Calculated properties

With DFT-PBE, we obtain for a neutral missing Ta atom (VTa) (4-fold site) in Ta$_{8}$C$_{5}$ [R$\bar{3}$m] (supercell of 26 atoms) a N(E) within ~0.4 eV of E$_{F}$ of 0.442 states/eV per atom. Calculations on a neutral missing Si atom (VSi) (next to 2 Ge and 2 Si) in Si$_{3}$CGe$_{2}$ [I$\bar{4}$m2] (supercell of 30 atoms) with DFT-PBE yield a N(E) within ~0.4 eV of E$_{F}$ of 0.052 states/eV per atom. Calculations on LaIrSi3 [I4mm] with DFT-r2SCAN yield a N(E) within ~0.4 eV of E$_{F}$ of 0.285 states/eV per atom. With DFT-PBE, we obtain for a Si-on-Al substitution (SiAl) (4-fold site) in CaInAl$_{2}$As [P3m1] (site fraction 1/12) a N(E) within ~0.4 eV of E$_{F}$ of 0.371 states/eV per atom. Calculations on WTaN$_{2}$ [P$\bar{6}$m2] with DFT-PBEsol yield a N(E) within ~0.4 eV of E$_{F}$ of 0.386 states/eV per atom. With TPSS, we obtain for AuPb2 [I4/mcm] a N(E) within ~0.4 eV of E$_{F}$ of 0.389 states/eV per atom. Calculations on a neutral missing Ge atom (VGe) (site 1 of 3) in Si$_{2}$CGe [P3m1] (supercell of 36 atoms) with DFT-PBEsol yield a N(E) within ~0.4 eV of E$_{F}$ of 0.186 states/eV per atom. Calculations on Pt$_{2}$Pb$_{7}$Sn [Cm] with DFT-PBEsol yield a N(E) within ~0.4 eV of E$_{F}$ of 0.503 states/eV per atom. With DFT-PBEsol, we obtain for WSiGe [Pmmn] a N(E) within ~0.4 eV of E$_{F}$ of 0.218 states/eV per atom. With DFT-PBEsol, we obtain for a Mo-on-W substitution (Mo$_{\mathrm{W}}$) in VWN$_{2}$ [Pmm2] (site fraction 1/8) a N(E) within ~0.4 eV of E$_{F}$ of 0.441 states/eV per atom. Calculations on TaNbO4 [Pmmm] with LAK yield a N(E) within ~0.4 eV of E$_{F}$ of 0.374 states/eV per atom. Calculations on a P-on-S substitution (PS) in NbSSe [R3m] (25% P doping) with DFT-PBE yield a N(E) within ~0.4 eV of E$_{F}$ of 0.599 states/eV per atom. Calculations on W3Mo5N8 [Cm] with DFT-PBE yield a N(E) within ~0.4 eV of E$_{F}$ of 0.402 states/eV per atom. With DFT-PBEsol, we obtain for an O-on-N substitution (ON) in Ti$_{2}$CN [Imm2] (25% O doping) a N(E) within ~0.4 eV of E$_{F}$ of 0.639 states/eV per atom. With DFT-PBEsol, we obtain for Ga substituting for Si (next to 4 Ge) in GeSi2C2Sn [P3m1] (8.33% Ga) a N(E) within ~0.4 eV of E$_{F}$ of 0.144 states/eV per atom. Calculations on an As-on-Si substitution (AsSi) (next to 4 Si and 8 Ti) in Ti$_{4}$AlSi$_{3}$ [I4/mmm] (8.33% As doping) with DFT-PBEsol yield a N(E) within ~0.4 eV of E$_{F}$ of 0.636 states/eV per atom.